{"compound": "CaNb2O6", "space_group": "P42/mnm", "system": "-2.4% biaxial strain in the (001) plane", "method": "PET-OMAD-S (machine-learned potential)", "elastic strain energy [meV atom⁻¹]": 13.94, "mean in-plane stress σ∥ (positive = tensile) [GPa]": -7.683}